Relaxed structures from a DFT study of Be on Ga's site next to a vacancy of As in InGaAs2 (P-4m2); In and Ga in alternate (001) planes (the real alloy is mostly random)

They can include metastable forms, forms that only their symmetry keeps from distorting, and reference structures, such as a clean host or a free molecule. Many lattices were held, and may come from another functional. Learned potentials proposed many of the starting structures, and made any amorphous part.

A supercell with the defect (31 As, 1 Be, 15 Ga and 16 In atoms), relaxed in r2SCAN:
63
Lattice="8.306 -8.306 0 8.306 8.306 0 0 0 11.8449" pbc="T T T"
In 8.269 -0.001 0.037
In 12.496 -0.001 0.037
As 4.112 2.115 1.55
As 8.345 -6.193 1.552
As 4.164 -2.071 1.579
As 8.331 -2.119 1.568
As 12.434 -2.119 1.567
As 8.288 2.101 1.594
As 12.476 2.1 1.594
As 8.296 6.236 1.58
Ga 6.262 -6.215 2.934
Ga 6.249 -2.103 2.942
Ga 6.195 2.091 2.932
Ga 10.382 2.086 2.948
Ga 6.209 6.202 2.942
Ga 10.383 6.201 2.946
Ga 10.383 -2.048 2.955
Ga 2.076 2 2.955
As 6.26 -4.167 4.339
As 10.383 -4.178 4.275
As 2.077 -0.054 4.347
As 6.205 -0.005 4.302
As 10.383 0.017 4.331
As 14.56 -0.006 4.302
As 6.199 4.138 4.339
As 10.383 4.141 4.329
In 8.367 -4.224 5.926
In 4.167 -4.149 5.918
In 8.285 0.054 5.904
In 12.481 0.053 5.905
In 4.092 4.081 5.926
In 8.292 4.157 5.918
In 4.159 -0.004 5.953
In 16.607 -0.004 5.953
As 4.172 -2.101 7.549
As 8.3 -2.088 7.487
As 12.465 -2.089 7.487
As 8.27 2.098 7.547
As 12.496 2.098 7.547
As 8.287 6.205 7.548
As 8.429 -6.25 7.588
As 4.03 2.056 7.588
Be 2.077 1.541 8.559
Ga 10.383 -1.656 8.655
Ga 6.315 -6.232 8.894
Ga 6.253 -2.107 8.924
Ga 6.145 2.074 8.894
Ga 10.382 2.151 8.878
Ga 6.206 6.199 8.924
Ga 10.383 6.205 8.913
As 2.077 0.015 10.178
As 6.227 -0.012 10.246
As 14.538 -0.013 10.246
As 6.486 -4.169 10.299
As 10.382 0.104 10.303
As 5.974 4.137 10.299
As 10.383 4.163 10.301
In 8.834 -4.139 11.74
In 11.928 -4.137 11.737
In 4.28 -4.141 11.82
In 0.028 0.016 11.816
In 4.126 0.017 11.817
In 8.18 4.167 11.82

A supercell with the defect (31 As, 1 Be, 15 Ga and 16 In atoms), relaxed in HSE06:
63
Lattice="8.306 -8.306 0 8.306 8.306 0 0 0 11.8449" pbc="T T T"
In 8.268 -0.002 0.036
In 12.498 -0.002 0.036
As 8.348 -6.195 1.548
As 4.111 2.111 1.548
As 4.162 -2.071 1.572
As 8.329 -2.114 1.57
As 12.436 -2.113 1.57
As 8.289 2.099 1.59
As 12.476 2.1 1.59
As 8.297 6.234 1.573
Ga 6.263 -6.215 2.933
Ga 6.245 -2.1 2.944
Ga 6.196 2.091 2.932
Ga 6.214 6.205 2.944
Ga 10.383 6.201 2.944
Ga 10.382 -2.048 2.958
Ga 2.076 2 2.957
Ga 10.382 2.085 2.95
As 6.258 -4.166 4.343
As 10.382 -4.177 4.28
As 6.205 -0.003 4.307
As 10.383 0.018 4.339
As 14.559 -0.003 4.307
As 6.2 4.14 4.343
As 10.382 4.141 4.333
As 2.077 -0.054 4.351
In 4.167 -4.15 5.918
In 8.366 -4.224 5.925
In 8.284 0.051 5.906
In 12.482 0.051 5.906
In 4.093 4.082 5.924
In 8.292 4.156 5.919
In 4.159 -0.004 5.952
In 8.3 8.301 5.951
As 4.173 -2.101 7.544
As 8.298 -2.09 7.485
As 12.466 -2.09 7.485
As 8.268 2.097 7.544
As 12.497 2.097 7.544
As 8.286 6.205 7.544
As 8.43 -6.251 7.581
As 4.028 2.055 7.581
Be 2.076 1.541 8.552
Ga 10.382 -1.654 8.652
Ga 6.317 -6.231 8.893
Ga 6.251 -2.109 8.927
Ga 6.142 2.075 8.893
Ga 10.382 2.149 8.878
Ga 6.207 6.198 8.926
Ga 10.383 6.207 8.909
As 2.077 0.019 10.175
As 6.226 -0.011 10.25
As 14.539 -0.011 10.249
As 6.489 -4.17 10.306
As 10.383 0.102 10.308
As 5.972 4.137 10.305
As 10.383 4.164 10.301
In 4.279 -4.143 11.817
In 8.832 -4.136 11.751
In 11.936 -4.135 11.752
In 0.029 0.015 11.813
In 4.124 0.017 11.814
In 8.181 4.162 11.817

A supercell with the defect (31 As, 1 Be, 15 Ga and 16 In atoms), relaxed in PBEsol:
63
Lattice="8.306 -8.306 0 8.306 8.306 0 0 0 11.8449" pbc="T T T"
In 8.268 0.001 0.037
In 12.497 0.001 0.037
As 8.348 -6.185 1.547
As 4.11 2.122 1.545
As 4.162 -2.063 1.579
As 8.325 -2.117 1.57
As 12.44 -2.117 1.57
As 8.289 2.107 1.591
As 12.475 2.107 1.591
As 8.297 6.243 1.578
Ga 6.261 -6.216 2.929
Ga 6.244 -2.104 2.947
Ga 6.197 2.089 2.929
Ga 10.382 2.082 2.948
Ga 6.215 6.203 2.947
Ga 10.382 6.199 2.946
Ga 10.382 -2.053 2.954
Ga 2.077 1.992 2.953
As 6.259 -4.17 4.34
As 10.383 -4.184 4.271
As 6.203 -0.005 4.304
As 10.383 0.014 4.331
As 14.564 -0.004 4.305
As 6.2 4.136 4.339
As 10.383 4.139 4.33
As 2.077 -0.057 4.351
In 4.166 -4.15 5.918
In 8.368 -4.225 5.924
In 8.286 0.053 5.905
In 12.48 0.052 5.906
In 4.092 4.08 5.923
In 8.293 4.156 5.918
In 4.16 -0.005 5.956
In 16.608 -0.002 5.956
As 4.171 -2.103 7.549
As 8.298 -2.09 7.485
As 12.466 -2.091 7.485
As 8.27 2.098 7.547
As 12.495 2.097 7.547
As 8.287 6.205 7.548
As 8.43 -6.247 7.588
As 4.03 2.057 7.587
Be 2.078 1.537 8.55
Ga 10.382 -1.673 8.671
Ga 6.314 -6.235 8.892
Ga 6.254 -2.114 8.923
Ga 6.145 2.071 8.891
Ga 10.383 2.147 8.879
Ga 6.205 6.193 8.922
Ga 10.382 6.203 8.912
As 2.077 0.015 10.174
As 6.228 -0.015 10.244
As 14.538 -0.015 10.244
As 6.488 -4.172 10.303
As 10.383 0.106 10.308
As 5.97 4.134 10.302
As 10.383 4.163 10.301
In 8.834 -4.127 11.739
In 11.93 -4.126 11.738
In 4.279 -4.131 11.818
In 0.029 0.022 11.811
In 4.125 0.021 11.811
In 8.18 4.176 11.818

A supercell with the defect (31 As, 1 Be, 15 Ga and 16 In atoms), relaxed in RPBE:
63
Lattice="8.306 -8.306 0 8.306 8.306 0 0 0 11.8449" pbc="T T T"
In 12.5 -0.008 0.049
In 8.265 -0.009 0.052
As 8.346 -6.156 1.523
As 8.322 -2.155 1.545
As 12.442 -2.151 1.548
As 4.113 2.147 1.523
As 4.161 -2.059 1.579
As 8.29 2.106 1.595
As 12.475 2.105 1.595
As 8.298 6.247 1.581
Ga 6.266 -6.208 2.927
Ga 6.247 -2.108 2.944
Ga 10.381 -2.061 2.931
Ga 2.076 1.995 2.932
Ga 6.193 2.099 2.927
Ga 6.211 6.199 2.946
Ga 10.382 2.077 2.953
Ga 10.383 6.202 2.951
As 6.26 -4.169 4.348
As 10.382 -4.185 4.257
As 2.076 -0.046 4.347
As 6.2 -0.002 4.301
As 10.38 -0.001 4.325
As 14.562 -0.002 4.304
As 6.198 4.138 4.349
As 10.383 4.137 4.33
In 8.377 -4.225 5.924
In 4.163 -4.148 5.925
In 8.286 0.041 5.911
In 12.473 0.04 5.912
In 4.081 4.081 5.925
In 8.296 4.158 5.924
In 8.302 -8.289 5.965
In 4.156 0.017 5.965
As 4.166 -2.094 7.548
As 8.302 -2.103 7.5
As 12.46 -2.104 7.502
As 8.27 2.093 7.55
As 8.292 6.212 7.549
As 8.444 -6.231 7.612
As 4.015 2.075 7.613
As 12.494 2.092 7.55
Be 2.076 1.562 8.568
Ga 10.381 -1.732 8.729
Ga 6.311 -6.239 8.893
Ga 6.246 -2.113 8.918
Ga 6.148 2.068 8.894
Ga 10.382 2.14 8.885
Ga 6.212 6.193 8.919
Ga 10.382 6.219 8.921
As 2.076 0.047 10.173
As 6.232 -0.018 10.244
As 14.536 -0.018 10.245
As 6.486 -4.173 10.296
As 10.382 0.096 10.323
As 5.978 4.133 10.298
As 10.385 4.166 10.307
In 8.862 -4.129 11.651
In 11.913 -4.128 11.658
In 8.333 -8.274 11.817
In 4.286 -4.131 11.821
In 4.128 0.031 11.812
In 8.181 4.177 11.822
